Calculations on Ti on Hf's site next to interstitial O in HfO2 (space group Pca21) with DFT-HSE06 (remark: Ti_Hf–O_i(-6) may not be converged) yield an association energy (Fermi energy at the conduction band edge, energy cost of separating the pair) of 0.02 eV.